Computed values

With PBE0-D3(BJ)/SMD//B3LYP-D4, we obtain for the wet-etch step in which aqueous HF2⁻ breaks the Si-N bond of the SiCN cluster model SiF3-N(CH3)SiH3 (3 further explicit waters, etchant at 1 mol/L, associative path) (remark: this method missed its lab check) a G_rel of the reactant complex (RC) at 25 °C, with the infinitely separated reactants set to zero of 31.0 kJ mol⁻¹, an activation free energy from the separated reactants to the first transition state (Si–F bond formation) at 25 °C of 38.6 kJ mol⁻¹, a ΔG(INT1, adduct) at 25 °C relative to separated reactants of -5.5 kJ mol⁻¹, a ΔG of TS2 vs. separated reactants (H transfer, 25 °C) of 4.2 kJ mol⁻¹, a second-intermediate free energy referenced to the free reactants (adduct, 25 °C) of -16.2 kJ mol⁻¹ and a ΔG(isolated reactants → TS3) at 25 °C with the Si-O bond forming in TS3 of -4.0 kJ mol⁻¹. Calculations on the aqueous cleavage of the Si-O bond of Si(CH3)2-O in the ring Si(CH3)2O(SiH2O)3 (a cluster model of a low-k organosilicate) by HF with H3O⁺ (3 further explicit waters, etchant at 1 mol/L, its parts already together, direct path with no adduct) with ωB97M-V/SMD//B3LYP-D4 (remark: this method missed its lab check) yield a G_rel of the reactant complex (RC) at 25 °C, with the infinitely separated reactants set to zero of 32.3 kJ mol⁻¹, a Gibbs energy of activation Δ‡G with respect to the separate reactants (Si-F forms as Si-O breaks, transfer of 3 H, T = 25 °C) of 87.5 kJ mol⁻¹ and a Gibbs energy ΔG of the post-reactive complex relative to the reactants at infinite separation (25 °C) of 13.4 kJ mol⁻¹. Calculations on Si–O bond scission by H2F3⁻(aq) in the As-doped oxide cluster model Si(OH)3-OAs(OH)2 (3 further explicit waters, etchant at 1 mol/L, associative path) with ωB97M-V/SMD//B3LYP-D4 (remark: this method missed its lab check) yield a G_rel of the reactant complex (RC) at 25 °C, with the infinitely separated reactants set to zero of 3.4 kJ mol⁻¹, a G(TS1) − G(separated reactants) for Si–F bond formation with H transfer at 25 °C of 51.4 kJ mol⁻¹, a ΔG(INT1, adduct) at 25 °C relative to separated reactants of 34.0 kJ mol⁻¹, a ΔG of TS2 vs. separated reactants (H transfer, 25 °C) of 41.2 kJ mol⁻¹, a second-intermediate free energy referenced to the free reactants (adduct, 25 °C) of 17.2 kJ mol⁻¹ and a Gibbs energy ΔG of the post-reactive complex relative to the reactants at infinite separation (25 °C) of -4.9 kJ mol⁻¹. Calculations on the aqueous cleavage of the Si-Br bond of Si(SiH3)3-Br (a cluster model of silicon after a halogen's etch) by acid hydrolysis with H3O⁺ (6 further explicit waters, etchant at 1 mol/L, associative path) with ωB97M-V/C-PCM//B3LYP-D4 (remark: this method missed its lab check; probably too high, as the hydronium must stay beside the bond) yield a G_rel of the reactant complex (RC) at 25 °C, with the infinitely separated reactants set to zero of 38.2 kJ mol⁻¹, a Gibbs free energy of the first transition state (Si-O bond formation and 2 H transfers) relative to the separated reactants at 25 °C of 43.3 kJ mol⁻¹, a Gibbs energy of the addition intermediate at 25 °C measured from the isolated reactants of 38.1 kJ mol⁻¹, a relative Gibbs energy of TS2 (Si-Br cleavage and H transfer, 25 °C, separated reactants = 0) of 50.7 kJ mol⁻¹ and a Gibbs energy ΔG of the post-reactive complex relative to the reactants at infinite separation (25 °C) of 34.3 kJ mol⁻¹. With ωB97M-V/SMD//B3LYP-D4, we obtain for the aqueous cleavage of the Si-O bond of Si(OSiH3)2(O⁻)-OSiH3 (a cluster model of SiO2 in an alkali) by OH⁻ (3 further explicit waters, etchant at 1 mol/L, associative path) (remark: this method missed its lab check; continuum solvation is poor at so high a charge) a G_rel of the reactant complex (RC) at 25 °C, with the infinitely separated reactants set to zero of 25.2 kJ mol⁻¹, a G(TS1) − G(separated reactants) for Si–O bond formation with H transfer at 25 °C of 77.3 kJ mol⁻¹, a Gibbs energy of the addition intermediate at 25 °C measured from the isolated reactants of 33.4 kJ mol⁻¹, a ΔG(isolated reactants → transition state 2) for cleavage of the Si–O bond at 25 °C of 45.1 kJ mol⁻¹ and a Gibbs energy ΔG of the post-reactive complex relative to the reactants at infinite separation (25 °C) of -8.5 kJ mol⁻¹. Calculations on the wet-etch reaction in which aqueous HF2⁻ breaks the Si-Si bond of silicon modeled as a Si(SiH3)(OH)2-SiH3 cluster (4 further explicit waters, etchant at 1 mol/L, associative path) with ωB97M-V/SMD//B3LYP-D4 (remark: this method missed its lab check) yield a G_rel of the reactant complex (RC) at 25 °C, with the infinitely separated reactants set to zero of 11.8 kJ mol⁻¹, a G(TS1) − G(separated reactants) for Si–F bond formation with H transfer at 25 °C of 39.8 kJ mol⁻¹, a ΔG(INT1, adduct) at 25 °C relative to separated reactants of 25.4 kJ mol⁻¹, a G(TS2, 2 H transfers) − G(separated reactants) at 25 °C of 41.5 kJ mol⁻¹, a second-intermediate free energy referenced to the free reactants (adduct, 25 °C) of 33.9 kJ mol⁻¹ and a Gibbs energy of the third transition state relative to the separated reactants, Si-Si breaks, 25 °C of 48.1 kJ mol⁻¹. With PBE0-D3(BJ)/SMD//B3LYP-D4, we obtain for the wet-etch step hydrolysing the Si-H bond of SiH2(GeH3)-H (SiGe cluster model) with water and assisting NH3 (3 further explicit waters, etchant at 1 mol/L, associative path) (remark: this method missed its lab check) a G_rel of the reactant complex (RC) at 25 °C, with the infinitely separated reactants set to zero of 27.9 kJ mol⁻¹, a G(TS1) − G(separated reactants) for Si–O bond formation with H transfer at 25 °C of 71.8 kJ mol⁻¹, a Gibbs energy of the addition intermediate at 25 °C measured from the isolated reactants of 56.5 kJ mol⁻¹, a ΔG(TS2, Si–H cleavage + H transfer) vs. separated reactants at 25 °C of 85.0 kJ mol⁻¹ and a Gibbs energy ΔG of the post-reactive complex relative to the reactants at infinite separation (25 °C) of -29.9 kJ mol⁻¹. With ωB97M-V/SMD//B3LYP-D4, we obtain for the aqueous oxidation of the Si-H bond of SiH(CH3)2-H (a cluster model of hydrogen-rich SiC or SiCO) by H2O2 (3 further explicit waters, etchant at 1 mol/L, one-step oxidation) (remark: this method missed its lab check) a G_rel of the reactant complex (RC) at 25 °C, with the infinitely separated reactants set to zero of 27.8 kJ mol⁻¹, a G(TS) − G(separated reactants) at 25 °C for forming Si-O and H-O while breaking Si-H and O-O of 147.8 kJ mol⁻¹ and a Gibbs energy ΔG of the post-reactive complex relative to the reactants at infinite separation (25 °C) of -412.7 kJ mol⁻¹. Calculations on water-induced Y–O bond scission in aqueous Y(OH)2(H2O)-OY(OH)2(H2O) (a molecular model of Y2O3) (3 further explicit waters, in pure water, hydrolysis) with ωB97M-V/C-PCM//B3LYP-D4 (remark: this method missed its lab check; includes the metal's uptake of water; the metal may hold too few waters; forms with a further bridge, which can be much lower, were left out) yield a G_rel of the reactant complex (RC) at 25 °C, with the infinitely separated reactants set to zero of -122.8 kJ mol⁻¹, a Gibbs free energy of activation for Y–O bond cleavage at 25 °C relative to the separated reactants of -72.7 kJ mol⁻¹ and a Gibbs energy ΔG of the post-reactive complex relative to the reactants at infinite separation (25 °C) of -82.2 kJ mol⁻¹. With r2SCAN-D4/SMD//B3LYP-D4, we obtain for the wet-etch step in which aqueous OH⁻ breaks the Al-P bond of the AlP cluster model AlCl2(H2O)-PH2 (3 further explicit waters, etchant at 1 mol/L, hydrolysis) (remark: this method missed its lab check; includes the metal's uptake of water; the metal may hold too few waters) a G_rel of the reactant complex (RC) at 25 °C, with the infinitely separated reactants set to zero of -77.2 kJ mol⁻¹, a TS Gibbs energy relative to the separated reactants at 25 °C (Al-P breaks, H transfers) of -33.0 kJ mol⁻¹ and a Gibbs energy ΔG of the post-reactive complex relative to the reactants at infinite separation (25 °C) of -153.2 kJ mol⁻¹. With ωB97M-V/C-PCM//B3LYP-D4, we obtain for the aqueous cleavage of the Si-H bond of SiH(SiH3)F-H (a cluster model of silicon) by HF (3 further explicit waters, etchant at 1 mol/L, associative path) (remark: this method missed its lab check) a G_rel of the reactant complex (RC) at 25 °C, with the infinitely separated reactants set to zero of 27.7 kJ mol⁻¹, a Gibbs energy of the addition intermediate at 25 °C measured from the isolated reactants of 45.9 kJ mol⁻¹, a ΔG(TS2, Si–H cleavage + H transfer) vs. separated reactants at 25 °C of 65.7 kJ mol⁻¹ and a Gibbs energy ΔG of the post-reactive complex relative to the reactants at infinite separation (25 °C) of -68.5 kJ mol⁻¹. With LC-ωPBE-D3(BJ)/SMD//B3LYP-D4, we obtain for the aqueous oxidation of the Si-H bond of SiH(SiH3)2-H (a cluster model of silicon) by H2O2 (no further explicit waters, etchant at 1 mol/L, one-step oxidation) (remark: this method missed its lab check) a G_rel of the reactant complex (RC) at 25 °C, with the infinitely separated reactants set to zero of 24.5 kJ mol⁻¹, a G(TS) − G(separated reactants) at 25 °C for forming Si-O and H-O while breaking Si-H and O-O of 188.4 kJ mol⁻¹ and a Gibbs energy ΔG of the post-reactive complex relative to the reactants at infinite separation (25 °C) of -393.4 kJ mol⁻¹. With LC-ωPBE-D3(BJ)/SMD//B3LYP-D4, we obtain for the cleavage of the Si–Cl bond in Si(SiH3)3–Cl (a cluster model of halogen-etched silicon) by HF in aqueous solution (6 further explicit waters, etchant at 1 mol/L, associative path) (remark: this method missed its lab check) a G_rel of the reactant complex (RC) at 25 °C, with the infinitely separated reactants set to zero of 36.5 kJ mol⁻¹, a Gibbs energy of the addition intermediate at 25 °C measured from the isolated reactants of 11.9 kJ mol⁻¹ and a Gibbs energy ΔG of the post-reactive complex relative to the reactants at infinite separation (25 °C) of -6.6 kJ mol⁻¹. Calculations on Ge–Si bond oxidation in GeH3-SiH3 (SiGe model cluster) by aqueous ClO⁻ (3 further explicit waters, etchant at 1 mol/L, one-step oxidation) with DLPNO-CCSD(T)/CBS//B3LYP-D4 plus ωB97M-V/SMD solvation (remark: this method missed its lab check) yield a G_rel of the reactant complex (RC) at 25 °C, with the infinitely separated reactants set to zero of 32.1 kJ mol⁻¹, a Gibbs energy of the transition state relative to the separated reactants (Ge-O forms, Si-O forms, Ge-Si breaks and O-Cl breaks, 25 °C) of 59.8 kJ/mol and a Gibbs energy ΔG of the post-reactive complex relative to the reactants at infinite separation (25 °C) of -372.7 kJ mol⁻¹. Calculations on water-induced Si–Ge bond scission in aqueous Si(GeH3)(OH)2-GeH3 (a molecular model of SiGe) (6 further explicit waters, in pure water, associative path) with ωB97M-V/C-PCM//B3LYP-D4 (remark: this method missed its lab check) yield a G_rel of the reactant complex (RC) at 25 °C, with the infinitely separated reactants set to zero of 11.4 kJ mol⁻¹, an activation free energy from the separated reactants to the first transition state (Si–O bond formation) at 25 °C of 57.0 kJ mol⁻¹, a ΔG(INT1, adduct) at 25 °C relative to separated reactants of 52.0 kJ mol⁻¹, a relative Gibbs energy of TS2 (Si-Ge cleavage and H transfer, 25 °C, separated reactants = 0) of 78.6 kJ mol⁻¹, a ΔG of the second intermediate vs. separated reactants (bond broken, new group bound to the center, 25 °C) of 49.9 kJ mol⁻¹ and a Gibbs energy ΔG of the post-reactive complex relative to the reactants at infinite separation (25 °C) of -85.7 kJ mol⁻¹. Calculations on the aqueous cleavage of the Ge-Si bond of Ge(OH)-Si at a corner of a ten-atom cage cut from silicon and capped with H, as on a (111) face, with Si elsewhere (a cluster model of SiGe) by HF (3 further explicit waters, etchant at 1 mol/L, direct path with no adduct) with PBE0-D3(BJ)/SMD//B3LYP-D4 (remark: this method missed its lab check) yield a G_rel of the reactant complex (RC) at 25 °C, with the infinitely separated reactants set to zero of 13.6 kJ mol⁻¹, a Gibbs energy of activation Δ‡G with respect to the separate reactants (Ge-F forms as Ge-Si breaks, transfer of 4 H, T = 25 °C) of 154.3 kJ mol⁻¹ and a Gibbs energy ΔG of the post-reactive complex relative to the reactants at infinite separation (25 °C) of 28.5 kJ mol⁻¹.